Simulation summary

Calculations on GeC3Si16 (P1) with GGA-PBE yield an average distance from C to its 4 nearest neighbors of 2.000 Å.